Computed values

## ordered Mg₀.₂₅Zn₀.₇₅O [Cmmm, No. 65], -0.8% [100] uniaxial strain
PBEsol results
minimum optical phonon frequency ω_min at the Γ point (imaginary modes negative): 137.7 1/cm
average lattice thermal conductivity at 300 K: 9.226 W/m·K
κl,avg (300 K, no isotope scattering): 9.326 W/m·K